{"formula": "trigonal O6TcTi2", "sg": "P-31m, no. 162", "xc": "r2SCAN+U", "enthalpy of formation [eV/atom]": -2.7}
{"formula": "orthorhombic BiCl2CuSe", "sg": "Pnma, no. 62", "xc": "r2SCAN+rVV10", "enthalpy of formation [eV/atom]": -0.8}